DFT results

TmAl$_{3}$C$_{3}$ in P6$_{3}$/mmc, No. 194 by HSE06 under pressure (with r2SCAN's cells and pressures) (remark: 4f levels left out) → HSE06 volume deformation potential of the minimum direct band gap 1.22 eV